Calculated properties

1. amorphous mixed oxide of indium, gallium and zinc in the atomic proportions 4:2:3, In atom (neighbours O at 2.08, 2.13, 2.15, 2.24 and 2.26 Å; nearest metal Zn at 3.05 Å; 5.62 Å from the defect) at an O vacancy (charge +1; the missing O was bonded to 2 In and 2 Zn; nearest metals In at 2.0 Å, Zn at 2.2 Å, Zn at 2.6 Å, In at 3.2 Å and In at 3.5 Å): r2SCAN (remark: a learned potential made the glass; it may ionize in a larger cell; this form is never the stable one in HSE06) l = 0 component of the spin population in the atom's PAW augmentation sphere 0.012 electrons, on-site p spin magnetisation within the PAW radius 0.006 electrons, n_d↑ − n_d↓ in the atom's PAW sphere 0.003 electrons
2. bare C54-TiSi2(001), surface Ti atom (bonded to 6 Si, and to N of the adsorbate; 0.1 Å below the adsorbate-free surface's top heavy atom) beside intact adsorbed N2, coverage 0.64 per nm²: RPBE ΔSCF on r²SCAN+rVV10 geometries (remark: its lab check passed, but had no case like this; the thin slab distorts; the surface is metastable, as it has a lower form; a bond of the surface opens) Ti 2p3/2 CLS relative to the substrate component 0.43 eV